Computed values

O vacancy near the interface of SiO<sub>2</sub> on relaxed Si<sub>0.25</sub>Ge<sub>0.75</sub>(001), in a-SiO<sub>2</sub>, 5.4 Å from interface 1, site bonded to 2 Si, E<sub>F</sub> at the Si<sub>0.25</sub>Ge<sub>0.75</sub> VBM, referenced to molecular O<sub>2</sub>
functional: HISS
remark: one site in one model; not checked against measurements
formation energy (charge 0): 6.09 eV

decomposition of *Al(C<sub>2</sub>H<sub>5</sub>)<sub>3</sub> to *Al(C<sub>2</sub>H<sub>5</sub>)<sub>2</sub> and *C<sub>2</sub>H<sub>5</sub> over Al-terminated θ-CuAl<sub>2</sub>(001) already covered by 6.2 I adatoms per nm², supercell area of 1.46 nm²
functional: optB88-vdW//rev-vdW-DF2
remark: the same calculation in rev-vdW-DF2 missed its lab check on clean surfaces' barriers
activation barrier from the adsorbed reactant: 1.28 eV
energy of the transition state relative to the gas-phase reactant: 0.45 eV

Ru(0001) with no preadsorbed species, band of the rock of CH3 bonded to three Ru (mixed with the torsion of CH3 bonded to three Ru; the higher in wavenumber of 2 such; one mode per cell) at the reacting site after the step SiMe3* → SiMe2* + Me* (earlier: SiMe3(NMe2) dissociates at its bond to NMe2), 1.0 nm² surface cell
functional: PBEsol
remark: not checked against measurements; the product may have lower forms
infrared intensity (per cell, field normal to the surface): 0.0 km/mol

reaction SiH3CH3* → SiH2CH3* + H* on Si-terminated tetragonal MoSi2(112) precovered with 3.6 (Cp) per nm², supercell area of 1.65 nm²
functional: optB88-vdW//rev-vdW-DF2
remark: the same calculation in rev-vdW-DF2 missed its lab check on clean surfaces' barriers; the layer rearranges into a higher form than its reference, and a lower one may exist; the search may have missed a lower arrangement of the layer
activation barrier from the adsorbed reactant: 1.15 eV
reverse activation barrier from the separately adsorbed products: 0.98 eV
energy of the transition state relative to the gas-phase reactant: 0.74 eV

reaction Co(tmeda)Cl2* → Co(CH3N(CH2)CH2CH2N(CH3)CH3)Cl2* + H* on Co/Si-terminated CoSi(100) precovered with 10.2 H per nm², 1.56 nm² cell, tmeda: tetramethylethylenediamine
functional: harmonic transition-state theory on r²SCAN+rVV10//rev-vdW-DF2
remark: the same calculation in rev-vdW-DF2 missed its lab check on clean surfaces' barriers; the slab's lower magnetic state isn't used; may be too fast, as any rise to the separated fragments isn't counted
log10 of the forward rate constant in s⁻¹ (200 °C): -4.5
log10 of the forward rate constant in s⁻¹ (300 °C): -1.4
log10 of the forward rate constant in s⁻¹ (400 °C): 0.8
log10 of the reaction probability per collision from the gas (300 °C, if the layer doesn't block it): -16.3

alpha-gallium sesquioxide, Mn substituting for Ga, defect conc. 1E20/cm3, q = +1, 3 unpaired e⁻, directional avg., excl. free-carrier scattering
functional: HSE06 (partly with r²SCAN force constants) + T-matrix and Boltzmann transport
remark: the same calculation in r2SCAN missed its lab check on dopants that give free carriers; the defect's scattering is probably a little low; leaves out scattering by the defect's spin or reorientation
lattice thermal conductivity at 300 K (free paths limited by boundaries to 20 nm): 5.50 W/(m K)
lattice thermal conductivity at 300 K (free paths limited by boundaries to 100 nm): 8.32 W/(m K)
lattice thermal conductivity at 300 K (free paths limited by boundaries to 1000 nm): 12.0 W/(m K)

fluorine substituting for oxygen in amorphous gallium zinc oxide with Ga:Zn = 1:2, averaged over sites
functional: HSE06 + transition-state theory with r²SCAN prefactors
remark: a learned potential made the glass; not checked against measurements; a lower hop is often missed; one hop doesn't show how mobile it is
log10 of the lowest-barrier hop's rate per second (charge +1, F moves to another place, at 100 °C): -10.1
log10 of the lowest-barrier hop's rate per second (charge +1, F moves to another place, at 250 °C): -3.4
log10 of the lowest-barrier hop's rate per second (charge +1, F moves to another place, at 400 °C): 0.3

Al (aluminium) (space group Fm-3m, #225), S solute atom at an Al lattice site, coherent TB on (111),, with respect to the same site in the bulk
functional: PBEsol on rescaled r²SCAN geometries (VASP)
remark: not checked against measurements; a lower structure may be missing
site energy (0.0 Å from the fault's middle, in hexagonal stacking): -0.165 eV
site energy (2.3 Å from the fault's middle, in cubic stacking): -0.051 eV

a-In–Ga–Zn–O with cation ratio In:Ga:Zn = 1:4:1, O atom (neighbours Zn at 1.95 Å (which has 5 O), Zn at 1.97 Å (4 O), Zn at 2.09 Å (4 O), In at 2.12 Å (5 O)), non-defective cell, melt-quench realization 4, spectrum broadened by 1 eV, photon energies calibrated using the experimental ZnO peak
functional: r²SCAN with a full core hole
remark: such values missed their lab check; a learned potential made the glass
onset of the O K-edge absorption (where the cross-section reaches 0.25 Mb): 531.93 eV
centroid of the O K-edge absorption (over 528 to 548 eV): 538.79 eV
peak energy of the O K-edge absorption (1st of 4 peaks): 534.0 eV
peak energy of the O K-edge absorption (2nd of 4 peaks): 537.8 eV
peak energy of the O K-edge absorption (3rd of 4 peaks): 540.8 eV
peak energy of the O K-edge absorption (4th of 4 peaks): 542.5 eV

periclase (magnesium monoxide), Cr substituting for Mg, charge +1, spin 3/2, about Oh symmetry, nucleus: Mg with 6 O at 2.08 to 2.12 Å, 2.99 Å from the atom with the most spin, mean of 12 alike
functional: DD-PBE0 on HSE06 geometries
quadrupole coupling eQVzz/h of ²⁵Mg: -0.95 MHz
net spin on the atom (in its Voronoi cell): 0.001 electrons

monoclinic hafnium(IV) oxide, Ba–S defect pair (Ba<sub>Hf</sub>–S<sub>O</sub>), C1-symmetric defect at the 3-fold O site, q = +4
functional: HSE06 at r²SCAN's lattice
mean distance from S to 3 O neighbours (for the defect's S): 1.539 Å

α-cristobalite SiO<sub>2</sub>(101) with a single-silanol density of 4.9 nm⁻², reaction O-GaMe2* + MeNH2 → O-GaMe(NHMe)* + CH4 (co-reactant's ligand exchange; following O-H* + GaMe3 → O-GaMe2* + CH4; the grafted Ga is bonded to one O and one OH of the surface), cell area 1.63 nm²
functional: rev-vdW-DF2//r²SCAN+rVV10
remark: not checked against measurements
reaction energy (from the separated reactants to the separated products): -0.32 eV
reaction energy (from the separated reactants to the separated products, at the best site found): -0.79 eV
reaction energy (from the separated reactants to the adsorbed products, before desorption): -0.43 eV
desorption energy of the gaseous product: 0.12 eV